DFT results

Calculations on Cl substituting for S (next to 3 W) in S4TaW (P-6m2, #187) (substituted fraction x = 1/16) with SevenNet-0 (machine-learned potential) (remark: doubtful: it includes the strain energy of another functional's geometry) yield a substitution energy E_sub of 0.46 eV.

Calculations on AlIn3N8Sc2Y2 (P2, #3) with HSE06 yield a calculated energy band gap of 2.15 eV.